Computed values

Within PW91, AlScN2 (#156) (+0.8% biaxial strain in the (0001) plane) is found to have an elastic strain energy of 1.101 meV/atom and a mean in-plane normal stress in the tension-positive convention of 1.709 GPa.
Within LDA, InNb2C MAX phase is found to have a density of states within about 0.2 eV of the Fermi energy of 0.446 states/eV per atom.
Within PET-OMAD-S (machine-learned potential), matlockite PbFCl is found to have a polycrystalline shear modulus in the Voigt-Reuss-Hill approximation of 19.60 GPa, a Young's modulus (Voigt–Reuss–Hill average) of 52.46 GPa, a C11 of 83.06 GPa, a C12 of 42.95 GPa, a C13 of 42.85 GPa and a C33 of 66.34 GPa.
As measured, unstrained K (bcc, Im-3m) has a plasma energy of 3.72 eV (optical). bcc K (+2% uniaxial strain along [110]) was studied in r²SCAN, where its density of states within about 0.2 eV of the Fermi energy equals 0.703 states/eV per atom, its Fermi-surface average of vF equals 8.962 10⁵ m/s, its polarization-averaged intraband plasma energy equals 4.248 eV, its orientationally averaged ρλ figure of merit equals 22.86 10⁻¹⁶ Ω m², its elastic strain energy equals -0.371 meV/atom and its stress along the uniaxial loading direction (positive for tension) equals 0.011 GPa.